Simulation summary

[rev-vdW-DF2] AlH(dmap) adsorbed on Al-terminated NiAl(100), dmap: 1-dimethylamino-2-propoxide: shortest Al_ads–Al_surf distance = 2.54 Å, shortest Al-Ni distance (adsorbate Al, surface Ni) = 2.96 Å, shortest O-Al distance (adsorbate O, surface Al) = 1.87 Å, shortest H-Al distance (adsorbate H, surface Al) = 1.72 Å, d_max(C-C) within the adsorbate = 1.53 Å, Al–O bond distance in the adsorbate = 1.90 Å
[rev-vdW-DF2] AlI₃(ads) on (Al,Co)-terminated CoAl(110) with preadsorbed Al (14.3 nm⁻²), cell cross-section 0.91 nm^2: shortest Al_ads–Al_surf distance = 2.78 Å, shortest I-Al distance (adsorbate I, surface Al) = 2.69 Å, maximum Al-I bond length within the adsorbate = 2.84 Å
[rev-vdW-DF2] AlH₂/D0_23-ZrAl₃(110) (Al-terminated): shortest Al_ads–Al_surf distance = 2.66 Å, shortest Al-Zr distance (adsorbate Al, surface Zr) = 2.78 Å, shortest H-Al distance (adsorbate H, surface Al) = 1.73 Å, maximum Al-H bond length within the adsorbate = 1.84 Å
[rev-vdW-DF2] Al(CH3)2Cl adsorbed on Al/Rh-terminated RhAl(110) precovered with 15.8 Al per nm², 1.01 nm² cell: shortest Al_ads–Al_surf distance = 2.78 Å, shortest Cl-Al distance (adsorbate Cl, surface Al) = 2.30 Å, maximum Al-C bond length within the adsorbate = 1.98 Å, Al–Cl bond distance in the adsorbate = 2.42 Å
[rev-vdW-DF2] Al(N(CH3)2)3F adsorbed on Al/Ru-terminated RuAl(110): shortest Al_ads–Al_surf distance = 3.04 Å, shortest Al-Ru distance (adsorbate Al, surface Ru) = 3.15 Å, shortest N-Ru distance (adsorbate N, surface Ru) = 2.23 Å, shortest N-Al distance (adsorbate N, surface Al) = 2.11 Å, maximum Al-N bond length within the adsorbate = 1.94 Å, maximum C-N bond length within the adsorbate = 1.49 Å